DFT results

Formula; Symmetry; Case; Theory; Result
MgZnIn; P-62m; on the lattice of MgZnAl; WC; theoretical band-gap energy 0.00 eV
TaNbBi₂O₁₀; Amm2; -; HSE06; "theoretical minimum direct band gap 3.174 eV; isotropic shear modulus μ (Hill approximation) 19.89 GPa; VRH-averaged elastic modulus E 54.67 GPa; Voigt-Reuss-Hill Poisson ratio ν_VRH 0.374; longitudinal wave speed cL in a polycrystal 4.196 km/s; vt (polycrystal) 1.882 km/s"